GeO2/InAlAs2 insulator-semiconductor interface by DFT (r2SCAN) (remark: a learned potential made the glass; this method failed its lab check) -> ρ (insulator) 3.559 g/cc, insulator's high-frequency relative permittivity ε_∞ 2.553
Zr0.6Ta0.4O2.2/GaAs insulator-semiconductor interface by DFT (r2SCAN) (remark: a learned potential made the glass; this method failed its lab check) -> ρ (insulator) 6.097 g/cc, insulator's high-frequency relative permittivity ε_∞ 4.300
Y0.8Si0.2O1.6/4H-SiC insulator-semiconductor interface by DFT (r2SCAN) (remark: a learned potential made the glass) -> ρ (insulator) 4.620 g/cc, insulator's high-frequency relative permittivity ε_∞ 3.504
Hf0.3Si0.7O2/SiGe insulator-semiconductor interface by DFT (r2SCAN) (remark: a learned potential made the glass; this method failed its lab check) -> ρ (insulator) 3.711 g/cc, insulator's high-frequency relative permittivity ε_∞ 2.463
Ta2O5/InP insulator-semiconductor interface by DFT (r2SCAN) (remark: a learned potential made the glass; this method failed its lab check) -> ρ (insulator) 6.855 g/cc, insulator's high-frequency relative permittivity ε_∞ 3.909
amorphous Nd0.7Hf0.3O1.65 on GaN by DFT (r2SCAN) (remark: a learned potential made the glass) -> ρ (insulator) 7.340 g/cc, insulator's high-frequency relative permittivity ε_∞ 4.092
Sm0.6Ga0.4O1.5/4H-SiC insulator-semiconductor interface by DFT (r2SCAN) (remark: a learned potential made the glass) -> ρ (insulator) 6.316 g/cc, insulator's high-frequency relative permittivity ε_∞ 3.678
amorphous Hf0.9B0.1O1.95 on GaN by DFT (r2SCAN) (remark: a learned potential made the glass) -> ρ (insulator) 8.177 g/cc, insulator's high-frequency relative permittivity ε_∞ 3.828
PrN0.14O1.29/4H-SiC insulator-semiconductor interface by DFT (r2SCAN) (remark: a learned potential made the glass) -> ρ (insulator) 6.132 g/cc, insulator's high-frequency relative permittivity ε_∞ 4.596
Ti0.6Sc0.4O1.31N0.33/Si insulator-semiconductor interface by DFT (r2SCAN) (remark: a learned potential made the glass; this method failed its lab check) -> ρ (insulator) 3.736 g/cc, insulator's high-frequency relative permittivity ε_∞ 5.469
Ta0.7Ca0.3O1.25N0.53/ML MoS2 insulator-semiconductor interface by DFT (r2SCAN) (remark: a learned potential made the glass; this method failed its lab check) -> ρ (insulator) 6.624 g/cc, insulator's high-frequency relative permittivity ε_∞ 4.399
Y0.8Ti0.2O1.16N0.29/GaN insulator-semiconductor interface by DFT (r2SCAN) (remark: a learned potential made the glass) -> ρ (insulator) 4.650 g/cc, insulator's high-frequency relative permittivity ε_∞ 4.340
Al0.6Y0.4O1.29N0.14/GaN insulator-semiconductor interface by DFT (r2SCAN) (remark: a learned potential made the glass) -> ρ (insulator) 3.840 g/cc, insulator's high-frequency relative permittivity ε_∞ 3.272
Lu0.6Si0.4O1.7/4H-SiC insulator-semiconductor interface by DFT (r2SCAN) (remark: a learned potential made the glass) -> ρ (insulator) 6.482 g/cc, insulator's high-frequency relative permittivity ε_∞ 3.036
Al0.6Hf0.4O1.46N0.16/GaN insulator-semiconductor interface by DFT (r2SCAN) (remark: a learned potential made the glass) -> ρ (insulator) 5.825 g/cc, insulator's high-frequency relative permittivity ε_∞ 3.468
Nd0.7Al0.3O1.5/4H-SiC insulator-semiconductor interface by DFT (r2SCAN) (remark: a learned potential made the glass) -> ρ (insulator) 5.798 g/cc, insulator's high-frequency relative permittivity ε_∞ 3.732